Computed values

1. rhombohedral Ac2SI2 [R-3m]: r²SCAN+rVV10 calculated bandgap 0.00 eV
2. triclinic Hg3Sb2Br2 [P-1]: HSE06 calculated bandgap 0.41 eV
3. K2TlCeSe4 [P2/m]: HSE06 calculated bandgap 0.00 eV
4. K2(BF4)F2 [Cm]: HSE06 calculated bandgap 4.67 eV
5. monoclinic Hg2TiV2S6 [C2/m]: HSE06 calculated bandgap 0.00 eV
6. orthorhombic Cs2Pt3NpS6 [Fmmm]: HSE06 calculated bandgap 2.02 eV
7. Y2Rh3Sb [P63/mmc]: HSE06 calculated bandgap 0.00 eV
8. TmPaSe4 [C2/m]: HSE06 (remark: 4f levels left out) calculated bandgap 1.92 eV
9. trigonal CsCdUBr6 [P312]: r²SCAN+U calculated bandgap 1.63 eV
10. rhombohedral Rb4Np3PuSe8 [R-3m]: r²SCAN+rVV10 calculated bandgap 0.41 eV
11. orthorhombic Ag4Zn8Ge [Pmm2]: r2SCAN calculated bandgap 0.00 eV
12. tetragonal La2GeWO8 [I-4]: HSE06 calculated bandgap 4.64 eV